At the r2SCAN+rVV10 level, Al$_{5}$AsO$_{9}$ (P-3) shows a crystallographic density D$_{x}$ of 4.01 g/cm³, a decomposition energy (negative if stable) of 6 meV per atom and a crystal binding energy relative to isolated atoms of 6.18 eV atom⁻¹. According to r2SCAN+rVV10, K$_{2}$Sc$_{2}$Se$_{3}$S (R3m) has a crystallographic density D$_{x}$ of 3.64 g/cm³, a decomposition energy (negative if stable) of 5 meV per atom and a crystal binding energy relative to isolated atoms of 4.61 eV atom⁻¹. At the r²SCAN level, Zn$_{5}$Al (Cmmm) shows a crystallographic density D$_{x}$ of 6.64 g/cm³, a decomposition energy (negative if stable) of 37 meV per atom, a crystal binding energy relative to isolated atoms of 1.78 eV atom⁻¹ and a total density of states (TDOS) at E$_{F}$ of 0.30 per eV per atom. According to r2SCAN+rVV10, RbPdPS4 (I4/mcm) has a crystallographic density D$_{x}$ of 2.91 g/cm³, a decomposition energy (negative if stable) of -4 meV per atom and a crystal binding energy relative to isolated atoms of 3.75 eV atom⁻¹. At the r²SCAN level, Ba$_{2}$AuCdPb$_{6}$ (Cm) shows a crystallographic density D$_{x}$ of 9.23 g/cm³, a decomposition energy (negative if stable) of 29 meV per atom, a crystal binding energy relative to isolated atoms of 2.97 eV atom⁻¹ and a total density of states (TDOS) at E$_{F}$ of 0.34 per eV per atom. According to r²SCAN, Pr$_{3}$Mg$_{2}$Au$_{3}$Pb (Amm2) has a crystallographic density D$_{x}$ of 9.39 g/cm³, a decomposition energy (negative if stable) of 5 meV per atom and a total density of states (TDOS) at E$_{F}$ of 0.58 per eV per atom. At the r²SCAN level, DyPd2Ga (Fm-3m) shows a crystallographic density D$_{x}$ of 10.44 g/cm³, a decomposition energy (negative if stable) of 103 meV per atom and a total density of states (TDOS) at E$_{F}$ of 0.48 per eV per atom. At the r²SCAN level, TbHg (Pm-3m) shows a crystallographic density D$_{x}$ of 11.72 g/cm³, a decomposition energy (negative if stable) of -48 meV per atom and a total density of states (TDOS) at E$_{F}$ of 0.79 per eV per atom.